We ran r2SCAN molecular dynamics on the recoil ejection of HfF from the surface of hydroxylated monoclinic HfO2(001), with 7.6 bridging OH per nm², then modified (OH replaced by F: 5.7 per nm²) (kick along the outward normal to the group HfF as a whole with ligands that it shared with its neighbours, which has 4 Hf-O, 1 Hf-F and 1 F-Hf bonds to the surface and whose Hf lies 1.16 Å below the highest atom, 1.06 nm² cell at 0 K, one trajectory after a recoil of 16.4 eV) (remark: may be off, as the trajectory didn't conserve energy well) and found that its angle of its flight from the normal (as the HfF2O comes clear) is 21 degrees, its kinetic energy of its lateral motion (as the HfF2O comes clear) is 0.14 eV, its kinetic energy of its rotation and vibration (as the HfF2O comes clear) is 1.61 eV, its kinetic energy of the slab (as the HfF2O comes clear) is 2.89 eV and its largest displacement in the slab (as the HfF2O comes clear) is 2.07 Å.